{"formula": "CeCuPb", "sg": "P6₃/mmc, hexagonal", "xc": "r2SCAN", "DOS at E_F [per eV per atom]": 0.13}
{"formula": "HgCd₄Po₅", "sg": "R3m, rhombohedral", "xc": "r²SCAN+rVV10", "DOS at E_F [per eV per atom]": 0.005}
{"formula": "Yb", "sg": "Im-3m, cubic", "xc": "r2SCAN", "DOS at E_F [per eV per atom]": 0.96}
{"formula": "ScCoB2", "sg": "Pnma", "xc": "r2SCAN", "DOS at E_F [per eV per atom]": 0.21}